First-principles data

Ni2FeSe4 [I-42m]; DFT (r2SCAN); volume 22.1 Å³ per atom